DFT results

The reaction Ga-O + NH3 → Ga-NH2 + H-O of one molecule with one Ga-O bond in amorphous Ga2O3 (at one 1.78 Å bond picked for a low transition state, with the attacked Ga bonded to 4 O, and the leaving O to 2 Ga at an angle of 140° to the bond, with the molecule beside it, before it reacts) was studied in r2SCAN+rVV10 (remark: a learned potential made the glass; other bonds change too), where its net Bader charge of the gallium atom under attack equals 1.94 e, its net Bader charge on the departing O equals -1.32 e, its Bader charge on the N atom of the molecule equals -1.33 e and its Bader effective charge of the H atom that undergoes transfer equals 0.47 e.